cubic strontium tin oxide by SCAN -> calculated electronic band gap 1.66 eV [experimental value: SrSnO3 (orthorhombic perovskite, Pnma): band gap 4.27 eV (indirect)]